DFT results

[PBEsol on rescaled r2SCAN geometries] Ru (P63/mmc), free-standing 1.71 nm thick (0001) film, 8 atomic layers, 300 K, current along [1-100] (remark: not checked against measurements): ballistic conductance per unit width for a Fermi level shift of -0.2 eV = 34.5 G₀/nm, ballistic conductance per unit width for a Fermi level shift of -0.1 eV = 33.8 G₀/nm, ballistic conductance per unit width for a Fermi level shift of +0.1 eV = 33.4 G₀/nm, ballistic conductance per unit width for a Fermi level shift of +0.2 eV = 34.3 G₀/nm
[RPBE on rescaled r2SCAN geometries] NiSi (nickel monosilicide) (Pnma), isolated 0.84 nm thick (001) slab, 12-atomic-layer slab, both surfaces Si-terminated, unrelaxed spacing of 0.59 Å to the subsurface Ni layer, ordered N adlayer (5.9 atoms/nm²) on the top surface, T = 300 K, transport along [010] (remark: not checked against measurements): ballistic conductance per unit width for a Fermi level shift of -0.2 eV = 7.32 G₀/nm, ballistic conductance per unit width for a Fermi level shift of -0.1 eV = 7.23 G₀/nm, ballistic conductance per unit width for a Fermi level shift of +0.1 eV = 7.14 G₀/nm, ballistic conductance per unit width for a Fermi level shift of +0.2 eV = 6.83 G₀/nm
[PBEsol on rescaled r2SCAN geometries] Al3Sc (scandium trialuminide) (Pm-3m), isolated 0.61 nm thick (100) slab, thickness 3 atomic layers, two Al-terminated surfaces, plus an ordered top-side Cl adlayer, areal density 6 at./nm², T = 300 K, I ∥ [011] (remark: not checked against measurements): ballistic conductance per unit width = 4.64 G₀/nm, ballistic conductance normalised to cross-sectional area = 0.589 ×10¹⁵ S/m², per-area ballistic conductance ratio (G/A)/(G/A)_bulk = 1.02, conductivity ratio σ/σ_bulk assuming equal, constant relaxation times = 0.876, ballistic conductance ratio G/G_clean (same crystallographic direction) = 0.833
[RPBE on rescaled r2SCAN geometries] MoP (molybdenum phosphide) (P-6m2), isolated 1.75 nm thick (0001) slab, conduction along [11-20] at 300 K, 11 layers of atoms, each face ending in phosphorus (remark: not checked against measurements): ballistic conductance per unit width for a Fermi level shift of -0.2 eV = 8.85 G₀/nm, ballistic conductance per unit width for a Fermi level shift of -0.1 eV = 9.35 G₀/nm, ballistic conductance per unit width for a Fermi level shift of +0.1 eV = 14.1 G₀/nm, ballistic conductance per unit width for a Fermi level shift of +0.2 eV = 12.7 G₀/nm
[r2SCAN] MoSi2 (I4/mmm), free-standing 1.13 nm thick (110) film, 5 atomic layers, with 5.6 H atoms/nm² adsorbed in an ordered layer on the top face, 300 K, current along [1-10] (remark: not checked against measurements): ballistic conductance per unit width = 4.11 G₀/nm, ballistic conductance normalised to cross-sectional area = 0.281 ×10¹⁵ S/m², per-area ballistic conductance ratio (G/A)/(G/A)_bulk = 2.50, conductivity ratio σ/σ_bulk assuming equal, constant relaxation times = 2.15, ballistic conductance ratio G/G_clean (same crystallographic direction) = 0.735
[r2SCAN] Pd2Si (palladium silicide) (P-62m), isolated 0.32 nm thick (11-20) slab, thickness: 5 atomic layers, non-equivalent faces, top termination: Pd, cut 0.44 Å above the next Pd layer, T = 300 K, J ∥ [1-100] (remark: not checked against measurements): ballistic conductance per unit width for a Fermi level shift of -0.2 eV = 1.54 G₀/nm, ballistic conductance per unit width for a Fermi level shift of -0.1 eV = 1.39 G₀/nm, ballistic conductance per unit width for a Fermi level shift of +0.1 eV = 2.33 G₀/nm, ballistic conductance per unit width for a Fermi level shift of +0.2 eV = 2.59 G₀/nm
[r2SCAN] Al (aluminum) (Fm-3m), isolated 1.15 nm thick (111) slab, 5 layers of atoms, upper face decorated with ordered fluorine adatoms (7.3 nm⁻²), J ∥ [10-1], T = 300 K (remark: not checked against measurements): ballistic conductance per unit width = 15.4 G₀/nm, ballistic conductance normalised to cross-sectional area = 1.04 ×10¹⁵ S/m², per-area ballistic conductance ratio (G/A)/(G/A)_bulk = 0.757, conductivity ratio σ/σ_bulk assuming equal, constant relaxation times = 0.500, ballistic conductance ratio G/G_clean (same crystallographic direction) = 0.752
[r2SCAN] WSi2 (I4/mmm), free-standing 0.39 nm thick (001) film, 3 atomic layers, both faces Si-terminated and cut 1.29 Å above the next W layer, 300 K, current along [110] (remark: not checked against measurements; a lower magnetic state may have been missed): ballistic conductance per unit width for a Fermi level shift of -0.2 eV = 7.09 G₀/nm, ballistic conductance per unit width for a Fermi level shift of -0.1 eV = 7.68 G₀/nm, ballistic conductance per unit width for a Fermi level shift of +0.1 eV = 7.14 G₀/nm, ballistic conductance per unit width for a Fermi level shift of +0.2 eV = 7.16 G₀/nm